| Crystal | Space group | Theory | Static dielectric constant |
|---|---|---|---|
| zinc-blende MgSe | F-43m | r²SCAN | 7 |